We ran LAK on r2SCAN geometries on an O atom (bonded to 2 In, 1 Ga and 1 Zn; 3.44 Å from the defect) at interstitial H (charge +1; as a hydroxyl; nearest metals Zn at 2.3 Å, Ga at 2.4 Å, Zn at 2.8 Å, Zn at 2.9 Å and Zn at 3.1 Å) in low-density amorphous InGaZnO4 (5.53 g/cm³) (remark: such values missed their lab check; a learned potential made the glass) and found that its ¹⁷O NMR quadrupolar coupling parameter C_Q is -2.19 MHz.